DFT results

We ran DFT (r2SCAN) on chalcopyrite-type CuPN2 (-2.4% (001) biaxial strain) and found that its average volume per atom is 9.3 Å³/atom.
We ran DFT (r2SCAN) on SnZn5S3TeSe2 (Cm) and found that its harmonic average of the effective mass of holes over crystal directions is 0.402 m0.
When ThCuPO (P4/nmm) (-2% (110) biaxial strain) is calculated with DFT (r2SCAN), the (110) out-of-plane strain is 1.724 %.
When Ca2Al3Ga5 (Amm2) (+3% (010) biaxial strain) is calculated with PET-OMat-S (machine-learned potential), the strain energy per atom is 10.45 meV atom⁻¹ and the mean in-plane stress σ_∥ (positive = tensile) is 2.618 GPa.
When Zr4B3C (Pm-3m) is calculated with DFT (r2SCAN), the average volume per atom is 14.3 Å³/atom.
When SiHBr3 (P6_3) (at 2 gigapascals) is calculated with HSE06+D3, the ΔV/V is -21.59 %.
When Cd5Hg3Se6Te2 (R3m) is calculated with Stillinger-Weber (force field), the softest optical mode frequency at q = 0 (negative if unstable) is 19.41 1/cm.
When MnRh2WO8 (Cmmm) (-3.6% (100) biaxial strain) is calculated with hybrid DFT (HSE06), the calculated VBM–CBM gap is 0.00 eV.
We ran DFT (r2SCAN) on Sc2S3 (Fddd) and found that its average volume per atom is 21.4 Å³/atom.
We ran DFT (r2SCAN) on Sr2MgPBi (P4/mmm) and found that its ΔH_f is -0.92 eV per atom.
When VPtGa (Cmcm) (-4.5% [010] uniaxial strain) is calculated with hybrid DFT (HSE06), the electronic density of states near the Fermi level (within about 0.4 eV) is 0.293 states/eV per atom, the highest spin magnetic moment among all atomic sites is 2.220 Bohr magnetons and the uniaxial stress (+ tensile, − compressive) is -12.22 GPa.
When PtNiCu2Al6 (P3m1) is calculated with EAM (force field), the C44 is 15.35 GPa, the ν_VRH is 0.454, the longitudinal sound velocity v_l (polycrystalline) is 4.112 km/s, the v_t (polycrystal) is 1.189 km/s and the Debye temperature from elastic constants is 160.5 K.